Simulation summary

PBEsol predicts that the band of the rock of CH3 bonded to C (the highest in wavenumber of 3 such; one mode per cell) at the reacting site after the step O-SiMe3* + AlMe2(OiPr) → O-AlMe(OiPr)* + SiMe4 (earlier: SiMe3(NMe2) binds at O-H and loses NMe2 as HNMe2) on α-cristobalite SiO2(101) with 4.9 single silanols per nm² (1.6 nm² cell) (remark: not checked against measurements; the product may have lower forms) has an out-of-plane IR intensity per cell of 0.2 km/mol.